First-principles data

crystal & space group & system & theory & remark & result \\
\hline
a-In-Ga-O (cation ratio In:Ga = 1:2) & - & O atom (bonded to 1 In and 2 Ga; 3.40 Å from the defect) at an O vacancy holding two H (charge +2; as one H on metal and a hydroxyl; the missing O was bonded to 3 Ga; nearest metals Ga at 1.8 Å, Ga at 2.3 Å, Ga at 2.7 Å, Ga at 3.0 Å and Ga at 3.0 Å) & r2SCAN meta-GGA & such values missed their lab check; a learned potential made the glass & ¹⁷O NMR quadrupolar coupling parameter C_Q 5.48 MHz; quadrupole asymmetry parameter η 0.29 \\
S-doped wurtzite ZnO (8.33% anion substitution) & - & homogeneous ferroelectric switching via the layered hexagonal (h-BN-like) state, Zn48O44S4 supercell, zero external stress & r2SCAN meta-GGA & not checked against measurements & activation barrier for ferroelectric switching 159.9 meV per formula unit; E_reversed − E_initial (dopants fixed in place) 0.0 meV per formula unit; spontaneous polarization Ps (half the switched charge along c) 82.7 μC/cm2 \\
zinc blende gallium(III) arsenide & F-43m, no. 216 & interstitial titanium (Ti_i), charge +2, spin 1, about C3v symmetry, nucleus: As with 4 Ga at 2.49 to 2.56 Å and 1 Ti at 2.80 Å, 2.8 Å from the atom with the most spin, mean of 3 alike & HSE06 hybrid DFT & the isotropic part lacks core polarization; in a test radical the isotropic part was over 25% off the all-electron value & ⁷⁵As principal hyperfine coupling constant of smallest magnitude -1.64 MHz; ⁷⁵As hyperfine principal component A2 (ordered by magnitude) -10.2 MHz; ⁷⁵As hyperfine principal component Azz (largest in magnitude) -16.0 MHz \\
Ru(0001), with a quarter layer of O in hcp hollows (2×2) & - & surface Ru atom (bonded to H and 9 Ru; 1.2 Å below the adsorbate-free surface's top heavy atom) beside intact adsorbed 2,2,6,6-tetramethyl-3,5-heptanedione (enol), coverage 0.57 per nm² & RPBE ΔSCF on r2SCAN+rVV10 geometries & its lab check passed, but had no case like this & EB(Ru 3d5/2) (EF = 0, calibrated to one experimental line) 279.54 eV; Ru 3d5/2 BE shift from the substrate signal -0.46 eV \\
titanium disilicide (TiSi2) & Cmcm, no. 63 & vacancy-assisted rhodium migration, on the Ti site, paired with a V_Ti, axes a < c < b & RPBE on r2SCAN geometries & the same calculation in r2SCAN missed its lab check & extrinsic diffusion activation energy (fixed vacancy concentration) 3.76 eV \\
single Mg adatom on one-layer MoTe2 & - & - & r2SCAN+rVV10 & - & nearest Te neighbor distance in the transition-state geometry of the most favorable hop 3.30 Å; adatom height at the transition state of the easiest hop, relative to the clean surface's outermost atom 2.77 Å; Bader charge in the transition state (TS) of the easiest hop 0.37 e; magnitude of the adatom's Hirshfeld spin moment at the transition state of the lowest-barrier hop 0.00 μ_B \\
β-Ga2O3 & C2/m & Sn on Ga's site next to Zn on Ga's site, charge +1, spin 1/2, on the Ga site with 4 O at a mean 1.84 Å and the Ga site with 6 O at a mean 2.00 Å, about Cs symmetry, nucleus: Zn with 4 O at 1.87 to 2.02 Å, part of the defect, 2.02 Å from the atom with the most spin & DD-PBE0 on HSE06 geometries & - & ⁶⁷Zn quadrupolar coupling constant CQ 28.5 MHz; net unpaired spin inside the atomic Voronoi polyhedron 0.014 electrons \\
gaseous Ga(C5Me5)Me & - & name: methyl(pentamethylcyclopentadienyl)gallium & binary-encounter-Bethe (BEB) theory on Hartree-Fock orbitals with an ωB97M-V threshold & this method missed its lab check & peak electron-impact total ionization cross section (TICS) 30.3 Å² \\
Si40C44H60 model of a-SiC:H at 42 at% H & - & reaction Si-H + HBr → Si-Br + H2 of one molecule with one Si-H bond, at a representative 1.48 Å bond, Si site with 1 H, 1 C and 2 Si, departing H bonded to 1 Si & r2SCAN on r2SCAN+rVV10 geometries & barely checked against measurements; the glass is a bond-switching model; other bonds change too; probably about 0.2 eV too low, to judge by coupled cluster on molecules; the highest of 2 saddles; the molecule is no longer intact at the start; a higher saddle may lie on the way & activation energy relative to the molecule's lowest-energy state next to the bond 1.98 eV \\
monoclinic hafnium dioxide & P2_1/c, no. 14 & sulfur atom occupying an oxygen lattice site complexed with a strontium atom occupying a hafnium lattice site (S_O–Sr_Hf), charge 0, on the O site with 3 Hf at 2.04 to 2.14 Å, atom: S with 1 O at 1.68 Å, 5 Hf at 2.42 to 3.25 Å and 1 Sr at 2.72 Å, part of the defect & PBEsol ΔSCF on r2SCAN geometries & such values missed their lab check, which had only other elements & S 2p core-level shift with respect to S_O in the 0 charge state 2.62 eV \\
zinc blende gallium(III) phosphide & - & tellurium atom occupying a phosphorus lattice site complexed with a gallium vacancy defect (Te_P–Vac_Ga), charge -1, spin 1/2, about Cs symmetry, nucleus: P with 3 Ga at 2.31 to 2.33 Å, 3.73 Å from the atom with the most spin, mean of 2 alike & HSE06 hybrid DFT & the isotropic part lacks core polarization & ³¹P isotropic hyperfine interaction a_iso 60.6 MHz; dipolar ³¹P hyperfine coupling T (A∥ = A_iso + 2T) 10.6 MHz \\
the transition state for diffusion of Cl into the Al/Ru-terminated RuAl(110) surface & - & 1.3 Cl atoms/nm², between its most stable site on the surface and that 2.15 to 4.3 Å deep & rev-vdW-DF2 & the saddle leads to a state with a displaced host atom & lower of the two Cl vibrational frequencies perpendicular to the path (host atoms fixed) 251 cm⁻¹; ν⊥(Cl) (higher of two modes perpendicular to the path, fixed host) 309 cm⁻¹ \\
zirconium diboride (ZrB2) & P6/mmm, no. 191 & silicon atom occupying a boron lattice site (Si_B) & PBEsol on r2SCAN geometries & not checked against measurements; may not be converged with the cell's size & solution energy of Si relative to bulk Si and bulk B 2.08 eV \\
amorphous InGaZnO4 with 6.9 OH groups/nm² & - & N atom (in C6H16HfN2; bonded to 2 C and Hf, and to Ga of the surface) of the adsorbed product of the step O-H* + O-Hf(NEtMe)3* → (O)2Hf(NEtMe)2* + HNEtMe (earlier: Hf(NEtMe)4 binds at O-H and loses NEtMe as HNEtMe), coverage = 0.86/nm2 & HSE06 ΔSCF on r2SCAN+rVV10 geometries & not checked against measurements; one small patch, and a learned potential made the glass; the surface is metastable, as it has a lower form; the product may have lower forms & N 1s core-electron binding energy (CEBE) relative to that of N with 2 C and one Hf as bonded neighbors in the free TEMAH molecule 1.17 eV \\
aqueous oxidation of the Si-As bond of SiH2(OH)-AsH2 (a cluster model of arsenic-doped silicon) by H2O2 with F⁻ & - & stepwise oxidation mechanism, with 3 additional explicit waters, etchant as a preformed complex at 1 M & ωB97M-V/SMD//B3LYP-D4 & this method missed its lab check & gas-phase electronic contribution to the activation free energy at 25 °C -11.3 kJ/mol; implicit solvation contribution to the free energy barrier at 25 °C 44.5 kJ/mol; zero-point correction to the Gibbs free energy barrier at 25 °C -5.2 kJ/mol; thermal enthalpy component of the free energy barrier at 25 °C 4.8 kJ/mol; activation entropy term −TΔS‡ at 25 °C 38.6 kJ/mol \\
Si2H6 adsorbed on Ru/Si-terminated CsCl-type RuSi(110) precovered with 2.1 tmm per nm² & - & 0.97 nm² cell, tmm: trimethylenemethane & r2SCAN+rVV10//rev-vdW-DF2 & the same calculation in rev-vdW-DF2 missed its lab check on clean surfaces; an adsorbate has partly split; it may split as it lands & E_ads (negative if bound) -2.91 eV; coverage-induced change in adsorption energy from the clean surface (positive if weaker) 0.23 eV \\